{"formula": "CsI4K2Rb", "sg": "P2/m, no. 10", "case": "external pressure of 2 GPa", "xc": "HSE06+BSE", "refractive index at 589 nm including excitonic effects": 1.964}
{"formula": "ilmenite-type ZnSiO3", "sg": "R-3", "case": "-1.5% uniaxial strain along [1-100]", "xc": "HSE06+BSE", "refractive index at 589 nm including excitonic effects": 1.924, "observed": "unstrained ZnSiO3 (amorphous): refractive index = 1.65 (at 589 nm)"}
{"formula": "AlGaN2", "sg": "P4/mmm, no. 123", "case": "+2% equibiaxial strain in (100), other strain components zero", "xc": "HSE06+BSE", "refractive index at 589 nm including excitonic effects": 2.597}
{"formula": "BrClSr", "sg": "P4/mmm, no. 123", "case": "superlattice period 2 + 2", "xc": "HSE06+BSE", "refractive index at 589 nm including excitonic effects": 1.900}
{"formula": "Li4OBr2", "sg": "I4/mmm", "case": "+2.25% uniaxial strain along [110], other dimensions held", "xc": "HSE06+BSE", "refractive index at 589 nm including excitonic effects": 2.014}
{"formula": "O5SSc2Sr3", "sg": "P4/mmm, no. 123", "xc": "HSE06+BSE", "refractive index at 589 nm including excitonic effects": 2.263}
{"formula": "BeS4Zn3", "sg": "I-42m, no. 121", "xc": "HSE06+BSE", "refractive index at 589 nm including excitonic effects": 2.539}
{"formula": "CsO4RbSc2", "sg": "P-6m2, no. 187", "xc": "HSE06+BSE", "refractive index at 589 nm including excitonic effects": 2.157}